Computed values

r2SCAN on HSE06 geometries predicts that a La–Cu defect pair (La_Hf–Cu_i) in monoclinic hafnium(IV) oxide (charge -1, spin 1/2, about C1 symmetry, nucleus: La with 7 O at 2.24 to 2.46 Å, part of the defect, 3.05 Å from the atom with the most spin) (remark: this charge is never the stable one) has a Voronoi atomic spin population ρ of 0.000 electrons.
PBEsol on HSE06 geometries predicts that a B–Mg defect pair (BC–MgSi) in 4H-carborundum (P63mc, no. 186) (4H polytype, charge -2, spin 1/2, on the quasi-cubic site of C and the quasi-cubic site of Si, about C3v symmetry, nucleus: Si with 4 C at 1.89 to 1.91 Å, 2.89 Å from the atom with the most spin) has a Voronoi atomic spin population ρ of 0.007 electrons.